First-principles data

formula & system & theory & remark & Gibbs energy change ΔG for forming the prereaction complex from the separated reactants at 25 °C [kJ mol⁻¹] & ΔG‡(TS1) vs. separated reactants (Si–F formation, 25 °C) [kJ mol⁻¹] & relative Gibbs energy of the intermediate adduct (25 °C, separated reactants taken as zero) [kJ mol⁻¹] & free energy of the second transition state (Si–N bond breaking) relative to the isolated reactants at 25 °C [kJ mol⁻¹] & ΔG of the product complex vs. separated reactants (25 °C) [kJ mol⁻¹] \\
\hline
aqueous-phase F⁻ attack that cleaves the Si–N bond of the SiN_x model cluster Si(NH2)2F-NHSiH3 & no further explicit waters, etchant at 1 mol/L, associative path & LC-ωPBE-D3(BJ)/SMD//B3LYP-D4 & this method missed its lab check; with so few waters the separated reactants lie too high, so the etchant seems too reactive & 0.8 & 21.6 & -45.9 & 90.7 & 58.9 \\